First-principles data

intermediate of the gas-phase ligand exchange Sc(Me-amd)Cp2 + AlCl3 → Sc(Me-amd)CpCl + AlCpCl2, singlet, with both the old and the new bonds; Me-amd: N,N'-dimethylacetamidinate | PW6B95-D3(BJ)//ωB97X-D3(BJ) (remark: not checked against measurements) | H_rel (298 K, separated reactants as zero) -89.4 kJ mol⁻¹
grain-boundary diffusion of Ti along the Σ11 (332)[1-10] symmetric tilt boundary of fcc Al | PBEsol (remark: the same calculation in r2SCAN missed its lab check) | relative stability of substitutional Ti (energy above the lowest-energy Ti state there) 0.00 eV | substitutional titanium–aluminum vacancy pair energy relative to the most stable titanium state there 0.44 eV | relative energy of the Ti interstitial or interstitialcy, referenced to the most stable Ti state there 0.45 eV
amorphous In-Ga oxide (In:Ga = 1:2), Ga atom (bonded to 4 O; 3.23 Å from the defect) at interstitial H (charge -1; as H on metal; nearest metals Ga at 1.6 Å, Ga at 2.2 Å, Ga at 2.6 Å, In at 2.8 Å and Ga at 3.1 Å) | LAK on r2SCAN geometries (remark: such values missed their lab check; a learned potential made the glass; usually not the lowest form at this charge) | quadrupole interaction constant C_Q of the ⁷¹Ga nucleus 24.6 MHz
hydroxylated hexagonal La2O3(0001), with 10.0 OH per nm², band of the La-O stretch of O bonded to Hf and three La (mixed with the La-O stretch of OH bonded to three La; the lower in wavenumber of 2 such; one mode per cell) at the reacting site after the step O-H* + O-HfCl3* → (O)2HfCl2* + HCl (earlier: HfCl4 binds at O-H and loses Cl as HCl), 1.2 nm² cell | r2SCAN+rVV10 (remark: such values missed their lab check in r2SCAN+rVV10; one of several forms of this termination; the product may have lower forms; less sure, as it couples to atoms that were held) | vibrational frequency in the harmonic approximation 300 cm-1 | harmonic frequency with H replaced by D 293 cm-1
the aqueous oxidation of the Ge-Si bond of Ge(OH)-Si at a corner of a ten-atom cage cut from silicon and capped with H, as on a (111) face, with Si elsewhere (a cluster model of SiGe) by H2O2, 3 further explicit waters, etchant at 1 mol/L, multistep oxidation | ωB97M-V/C-PCM//B3LYP-D4 (remark: this method missed its lab check) | Gibbs free energy change from the separated reactants to the product complex at 25 °C -408.4 kJ mol⁻¹
TS2 of aqueous Si-N scission by OH⁻ (silicon nitride modeled as the cluster Si(OH)3-NHSiH3), 2 further explicit waters, etchant at 1 mol/L, associative path; at this point: H transfer | ωB97M-V/SMD//B3LYP-D4 | WBI(Si–N_leaving) 0.47 | IAO-derived charge of the silicon center 1.83 e | IAO partial charge of the leaving nitrogen atom -1.06 e
polar orthorhombic (Pca21) Hf0.5Zr0.5O2 with Ge on 3.12% of the cation sites and Ce on 3.12% of the cation sites, stress-free, one quasi-random Hf15Zr15GeCeO64 cell, single domain, axis 1 the long one and 3 along the polarization as counted from fluorite | HSE06 (remark: not checked against measurements) | C44 87 GPa | C55 74 GPa | C66 114 GPa
pristine Cu2O(111), C atom (bonded to 2 C and N) of intact adsorbed aniline, coverage 0.81 per nm² | r2SCAN ΔSCF on r2SCAN+rVV10 geometries (remark: its lab check passed, but had no case like this; another termination may be more stable; the surface is metastable, as it has a lower form; includes a rearrangement of the slab; less sure, as electrons probably drifted into a level that the hole pulls down) | BE(C 1s) relative to E_vac of the surface prior to adsorption (single-line experimental calibration) 291.13 eV
gaseous InCl2(hmds), name: (bis(trimethylsilyl)amido)dichloroindium | PBE0-D3(BJ)//ωB97X-D3(BJ) (remark: not checked against measurements) | VIE 8.60 eV | adiabatic ionization energy 8.11 eV | vertical electron affinity 0.40 eV | adiabatic electron affinity (AEA) 1.96 eV | vertical photodetachment energy of the anion 3.14 eV
SiH2F2 adspecies on the Si termination of Mo5Si3(110) | rev-vdW-DF2 | change in zero-point vibrational energy (ZPVE) upon adsorption -0.01 eV | net QTAIM charge on the adsorbate -0.43 e | work function change upon adsorption at one adsorbate per 1.01 nm² 0.29 eV | wavenumber of the stiffest harmonic adsorbate mode 1650 cm-1
a-MgSiO3, one He atom, at one cell's bottleneck, in a ring of 2 Mg, 3 Si and 5 O atoms, centred 1.82 Å from the nearest atom of the undisturbed glass, closest contact He to Mg 1.88 Å | r2SCAN on r2SCAN+rVV10 geometries (remark: not checked against measurements; a learned potential made the glass) | permeation barrier (highest point on the lowest-barrier path through the glass, relative to the free gas) 0.81 eV | diffusion barrier (highest point on the lowest-barrier path through the glass, relative to the lowest-energy site) 0.79 eV
uncoated rutile-phase SnO2(110), ordered monolayer of the sulfonic acid C12H26O3S (R-SO3H → RSO3* + H*, R = dodecyl, H* on a surface anion), 2.33 molecules per nm², 1 per cell | optB88-vdW on rev-vdW-DF2 geometries (remark: not checked against measurements; sensitive to the slab's thickness) | monolayer formation energy per molecule from the uncoated substrate and the vapor (negative values favorable) -4.33 eV
alpha-quartz silica, defect pair of silicon-site tin and a lithium interstitial defect, charge 0, spin 1/2, about C1 symmetry, nucleus: O with 1 Si at 1.60 Å, 1 Li at 1.83 Å and 1 Sn at 2.11 Å, 2.11 Å from the atom with the most spin | HSE06 | ¹⁷O hyperfine coupling (Axx + Ayy + Azz)/3 -130 MHz | anisotropic part b of the ¹⁷O hyperfine interaction (A∥ = a_iso + 2b) -26.5 MHz | net spin within the atom's Voronoi cell 0.165 electrons | l = 0 projected spin population in the atom's PAW sphere 0.015 electrons | atomic p spin population ρp (PAW sphere) 0.127 electrons
rutile-structured TiO2 with Ti-site co-substitution of 4 Zn and 8 Sb per 12-f.u. supercell, lowest arrangement found, stress-free, space group P42/mnm, the ideal rutile cell's axes a ≤ b | LDA (remark: the same calculation in PBEsol on the r2SCAN+rVV10 structure missed its lab check) | high-frequency dielectric constant along a 4.58 | electronic dielectric constant ε∞ along b 4.58 | cc component of the high-frequency dielectric tensor ε∞ 4.92
4H-SiC (P63mc), interstitial Si, 4H polytype, charge +1, spin 1/2, about C1 symmetry, nucleus: Si with 4 C at 1.87 to 1.89 Å, 2.93 Å from the atom with the most spin | HSE06 (remark: this charge is never the stable one; probably depends on the cell's size; sensitive to the k-mesh; rough, as it's sensitive to the k-mesh; the isotropic part lacks core polarization) | eigenvalue of A(²⁹Si) closest to zero -40.2 MHz | intermediate-magnitude principal value of the ²⁹Si hyperfine tensor -40.5 MHz | ²⁹Si A-tensor eigenvalue of greatest magnitude -44.0 MHz
reaction MoH2Cp2* → MoH2(cyclo[CCHCHCHCH])(Cp)* + H* on Si-terminated tetragonal MoSi2(112) precovered with 7.3 H per nm², 1.65 nm² cell | harmonic transition-state theory on r2SCAN+rVV10//rev-vdW-DF2 (remark: the same calculation in rev-vdW-DF2 missed its lab check on clean surfaces' barriers; may be too fast, as any rise to the separated fragments isn't counted) | decadic logarithm of the reactive sticking coefficient at 300 °C in the absence of blocking by the layer -1.5